Calculated properties

Crystal & Case & Functional & Remark & O 1s XPS binding energy shift (initial-state approximation) referenced to the mean of all O sites in the defect-free film [eV] & Initial-state O 1s core-level binding energy shift relative to the same atom in the defect-free structure [eV] \\
\hline
amorphous InGaZnO4 of low density (5.24 g/cm³) & O atom (bonded to 1 In, 1 Ga and 1 Zn; 2.84 Å from the defect) at interstitial H (charge -1; as a hydroxyl; nearest metals Zn at 2.5 Å, In at 2.5 Å, In at 2.6 Å, Zn at 2.6 Å and In at 3.6 Å) & DFT-r2SCAN & not checked against measurements; a learned potential made the glass; metals trap two of the electrons, and in HSE06 such forms are almost never as stable as charge +1; includes a lasting rearrangement of the glass; without the cell's charged background, about 0.2 eV higher per unit of positive charge; with the core hole its sign may differ & -0.20 & 0.16 \\